rev-vdW-DF2 run on decomposition of Co(CO)3(NO)* to Co(CO)2(NO)* + CO* on CH3CH(CH2)CH3-covered Al/Co-terminated CoAl(110) at 2.2 CH3CH(CH2)CH3/nm², periodic surface cell of 0.91 square nanometres (remark: the saddle is mainly another motion than the bond's breaking) finished: stretched Co-C bond length in the TS geometry (bond breaking) = 1.95 Å, ν‡ (magnitude of the imaginary frequency, fixed slab) = 39 1/cm, Bader charge on the adsorbate in the transition state (net) = -1.72 e, E_ZPE(TS) − E_ZPE(IS) = -0.01 eV